Computed values

Q: What does r2SCAN+rVV10 give for Hf0.5Zr0.5O2 (polar orthorhombic, No. 29) doped with Y and W on 6.25% and 3.12% of the cation sites respectively (stress-free, one quasi-random Zr15Hf14Y2WO64 cell, uniform polarization reversal through the tetragonal structure) (remark: not checked against measurements)?
A: The ΔEsw (switching barrier) is 46.8 meV per formula unit, the energy of the switched state referenced to the as-built state, dopants staying on the same sites is -5.7 meV per formula unit and the spontaneous polarisation along c, taken as half the switched charge is 52.7 μC cm⁻².

Task: estimate the r²SCAN result for (Ca, Zr)-codoped w-AlN with Ca on 8.33% and Zr on 8.33% of cation sites ((0001) film at +3% biaxial strain, one quasi-random Al40Ca4Zr4N48 cell, uniform polarization reversal through the layered hexagonal structure) (remark: not checked against measurements).
Answer: ΔEsw (switching barrier) 190.0 meV per formula unit, energy of the switched state referenced to the as-built state, dopants staying on the same sites 9.1 meV per formula unit and spontaneous polarisation along c, taken as half the switched charge 106.0 μC cm⁻²

Task: estimate the r2SCAN+rVV10 result for Hf0.5Zr0.5O2 (polar orthorhombic, No. 29) doped with Y and Ta on 6.25% and 6.25% of the cation sites respectively ((001) film at -2% biaxial strain, one quasi-random Hf14Zr14Y2Ta2O64 cell, uniform polarization reversal with the polar and spacer layers swapping roles) (remark: not checked against measurements).
Answer: ΔEsw (switching barrier) 56.6 meV per formula unit, energy of the switched state referenced to the as-built state, dopants staying on the same sites -2.4 meV per formula unit and spontaneous polarisation along c, taken as half the switched charge 59.6 μC cm⁻²

Task: estimate the DFT-LDA result for (Mg, Ti)-codoped w-AlN with Mg on 8.33% and Ti on 8.33% of cation sites ((0001) film at +3% biaxial strain, one quasi-random Al40Mg4Ti4N48 cell, uniform polarization reversal through the layered hexagonal structure) (remark: not checked against measurements).
Answer: ΔEsw (switching barrier) 88.4 meV per formula unit, energy of the switched state referenced to the as-built state, dopants staying on the same sites 4.7 meV per formula unit and spontaneous polarisation along c, taken as half the switched charge 111.2 μC cm⁻²

Task: estimate the DFT-LDA result for polar orthorhombic (Pca21) HfO2 with N on 3.12% of the anion sites and F on 3.12% of the anion sites (stress-free, Hf32O60N2F2 cell, lowest unconstrained path found for polarization reversal in 32 formula units) (remark: not checked against measurements).
Answer: ΔEsw (switching barrier) 61.4 meV per formula unit

Task: estimate the HSE06 on r2SCAN+rVV10 geometries result for (Ca, Zr)-codoped w-GaN with Ca on 8.33% and Zr on 8.33% of cation sites ((0001) film at 0% biaxial strain, one quasi-random Ga40Ca4Zr4N48 cell, uniform polarization reversal through the layered hexagonal structure) (remark: not checked against measurements).
Answer: ΔEsw (switching barrier) 439.2 meV per formula unit

Task: estimate the HSE06 on r2SCAN+rVV10 geometries result for the polar Pca2₁ phase of Hf0.5Zr0.5O2 with 12.5 cat.% Ti ((111) film at -2% biaxial strain, one quasi-random Hf14Zr14Ti4O64 cell, uniform polarization reversal with oxygen crossing the cation planes, through Pbcm) (remark: not checked against measurements).
Answer: ΔEsw (switching barrier) 126.1 meV per formula unit

Q: What does DFT-LDA give for the polar Pca2₁ phase of ZrO2 with 12.5 cat.% Ti ((001) film at -2% biaxial strain, one quasi-random Zr28Ti4O64 cell, uniform polarization reversal with oxygen crossing the cation planes, through Pbcm) (remark: not checked against measurements)?
A: The ΔEsw (switching barrier) is 87.4 meV per formula unit, the energy of the switched state referenced to the as-built state, dopants staying on the same sites is 0.1 meV per formula unit and the spontaneous polarisation along c, taken as half the switched charge is 65.1 μC cm⁻².

Q: What does r²SCAN give for polar orthorhombic (Pca21) ZrO2 with La on 6.25% of the cation sites and compensating vacancies on 1.56% of the O sites ((111) film at -3% biaxial strain, one quasi-random Zr30La2O63 cell, lowest unconstrained path found for polarization reversal in 32 formula units) (remark: not checked against measurements)?
A: The ΔEsw (switching barrier) is 28.8 meV per formula unit.

Q: What does r²SCAN give for polar orthorhombic (Pca21) Hf0.5Zr0.5O2 with Si on 3.12% of the cation sites and uncompensated vacancies on 3.12% of the O sites (stress-free, one quasi-random Zr16Hf15SiO62 cell, uniform polarization reversal with oxygen crossing the cation planes, through Pbcm) (remark: not checked against measurements)?
A: The ΔEsw (switching barrier) is 150.4 meV per formula unit, the energy of the switched state referenced to the as-built state, dopants staying on the same sites is 30.0 meV per formula unit and the spontaneous polarisation along c, taken as half the switched charge is 70.0 μC cm⁻².

Task: estimate the r2SCAN+rVV10 result for the polar Pca2₁ phase of Hf0.75Zr0.25O2 with 6.25 cat.% Sr and compensating vacancies on 3.12% of O sites (stress-free, one quasi-random Hf23Zr7Sr2O62 cell, uniform polarization reversal through the tetragonal structure) (remark: not checked against measurements; the tetragonal structure is distorted).
Answer: ΔEsw (switching barrier) 69.0 meV per formula unit, energy of the switched state referenced to the as-built state, dopants staying on the same sites 68.2 meV per formula unit and spontaneous polarisation along c, taken as half the switched charge 41.8 μC cm⁻²

Task: estimate the GGA-PBEsol result for wurtzite Al0.67Sc0.33N doped with 16.7% Y on the cation sites ((0001) film at -2% biaxial strain, one quasi-random Al24Sc16Y8N48 cell, lowest unconstrained path found for polarization reversal in 48 formula units) (remark: not checked against measurements).
Answer: ΔEsw (switching barrier) 51.8 meV per formula unit